Simulation summary

At the PET-OMat-S+D3(BJ) (machine-learned potential) level, Hf2As2S in P-3m1 (remark: without LO-TO splitting) shows a top zone-centre optical mode of 285 cm⁻¹.

According to PET-OMat-S (machine-learned potential), HfTaGa4 in Pmmm (remark: without LO-TO splitting) has a top zone-centre optical mode of 242 cm⁻¹.

According to MEAM (force field), intermetallic MnFe2Ni in C2/m (remark: without LO-TO splitting) has a top zone-centre optical mode of 262 cm⁻¹.

At the DFT-PBEsol level, theta-TaN in P-6m2 (-2% biaxial strain in the (0001) plane) (remark: without LO-TO splitting) shows a top zone-centre optical mode of 581 cm⁻¹.